Calculated properties

| Compound | Space group | System | Theory | Remark | PAW-sphere p spin population of the atom [electrons] |
|---|---|---|---|---|---|
| sapphire (Al2O3) | - | F–F complex (F_O–F_O), charge +1, spin 1/2, about C2 symmetry, nucleus: O with 4 Al at 1.86 to 1.99 Å, 1.99 Å from the atom with the most spin | DFT-HSE06 | this charge is never the stable one | 0.059 |
| monoclinic HfO2 | P2_1/c | C–Lu complex (C_O–Lu_Hf), charge 0, spin 1/2, on the O site with 3 Hf at a mean 2.08 Å, about C1 symmetry, nucleus: O with 3 Hf at 2.05 to 2.09 Å, 2.76 Å from the atom with the most spin | DFT-HSE06 | - | 0.021 |
| wurtzite AlN | P63mc | O on N's site next to Si on Al's site, charge -1, spin 1/2, about Cs symmetry, nucleus: N with 4 Al at 1.88 to 1.90 Å, 3.62 Å from the atom with the most spin, mean of 2 alike | DFT-HSE06 | - | 0.015 |
| m-ZrO2 | - | Al–N complex (Al_Zr–N_O), charge +1, spin 1/2, on the O site with 3 Zr at a mean 2.09 Å, about C1 symmetry, nucleus: O with 1 N at 1.39 Å and 3 Zr at 2.16 to 2.37 Å, 1.39 Å from the atom with the most spin | DFT-HSE06 | this charge is never the stable one | 0.099 |